formula; case; theory; remark; result
β-Si3N4; interstitial Si, charge -3, spin 1/2, about C3h symmetry, nucleus: N with 3 Si at 1.74 to 1.76 Å, 3.77 Å from the atom with the most spin, mean of 6 alike; PBEsol on HSE06 geometries; -; "isotropic hyperfine parameter A_iso of ¹⁴N 0.06 MHz; nitrogen-14 anisotropic hyperfine parameter (A∥ − a)/2 0.24 MHz; ¹⁴N NQCC -2.29 MHz; spin density integrated over the atom's Voronoi cell 0.009 electrons"
GaN (gallium nitride); pair made of a Ga-site vacancy and Si on the Ga site, charge 0, spin 1, about C1 symmetry, nucleus: N with 3 Ga at 1.92 to 1.93 Å, with the most spin; PBEsol on HSE06 geometries; the ground state is unsure; "isotropic hyperfine parameter A_iso of ¹⁴N 11.9 MHz; nitrogen-14 anisotropic hyperfine parameter (A∥ − a)/2 14.8 MHz; ¹⁴N NQCC 2.55 MHz; spin density integrated over the atom's Voronoi cell 0.658 electrons"
sinoite (Si2N2O); pair made of a Si-site vacancy and F on the O site, charge -1, spin 1, about C1 symmetry, nucleus: N with 2 Si at 1.69 to 1.71 Å, 3.04 Å from the atom with the most spin; r2SCAN on HSE06 geometries; in a test radical the isotropic part was over 25% off the all-electron value; "isotropic hyperfine parameter A_iso of ¹⁴N 31.5 MHz; nitrogen-14 anisotropic hyperfine parameter (A∥ − a)/2 16.9 MHz"
AlN (aluminum nitride); Si on the N site, charge +2, spin 3/2, about C3v symmetry, nucleus: N with 4 Al at 1.84 to 1.91 Å, 3.17 Å from the atom with the most spin, mean of 6 alike; r2SCAN on HSE06 geometries; in a test radical the isotropic part was over 25% off the all-electron value; "isotropic hyperfine parameter A_iso of ¹⁴N 3.77 MHz; nitrogen-14 anisotropic hyperfine parameter (A∥ − a)/2 1.31 MHz"